First-principles data

LAK on r2SCAN geometries predicts that an O atom (bonded to 2 In and 2 Zn; to 1 In and 2 Zn without the defect; 3.99 Å from the defect) at an O vacancy (charge +2; the missing O was bonded to 1 In and 3 Zn; nearest metals Zn at 2.1 Å, Zn at 2.1 Å, In at 2.5 Å, Zn at 2.8 Å and In at 3.3 Å) in amorphous In-Zn oxide (In:Zn = 1:3) (remark: such values missed their lab check; a learned potential made the glass; the sign means little, as η is near 1) has a ¹⁷O quadrupolar coupling constant C_Q of 2.03 MHz.

r2SCAN with semicore states predicts that an O atom (bonded to 3 In and 1 Ga at 1.95 to 2.36 Å) in amorphous In-Ga mixed oxide with a molar In-to-Ga ratio of 2:1 (pristine structure from quench run 7) (remark: such values missed their lab check; a learned potential made the glass) has a ¹⁷O quadrupolar coupling constant C_Q of 2.16 MHz.

HSE06 on r2SCAN geometries predicts that an O atom (bonded to 3 Ga; 2.70 Å from the defect) at an O vacancy (charge 0; the missing O was bonded to 3 Ga; nearest metals Ga at 1.4 Å, Ga at 1.7 Å, Ga at 2.3 Å, Ga at 3.3 Å and Ga at 3.4 Å) in amorphous Ga₂O₃ (remark: such values missed their lab check; a learned potential made the glass; includes a lasting rearrangement of the glass) has a ¹⁷O quadrupolar coupling constant C_Q of 6.76 MHz.

HSE06 on r2SCAN geometries gives an O atom (bonded to 1 Ga and 2 Zn; 2.80 Å from the defect) at interstitial H (charge -1; as H on metal; nearest metals Zn at 1.6 Å, Zn at 2.0 Å, Zn at 2.7 Å, Zn at 2.9 Å and Zn at 3.0 Å) in amorphous Ga-Zn oxide (Ga:Zn = 1:2) (remark: such values missed their lab check; a learned potential made the glass; usually not the lowest form at this charge; includes a lasting rearrangement of the glass) a ¹⁷O quadrupolar coupling constant C_Q of 5.61 MHz.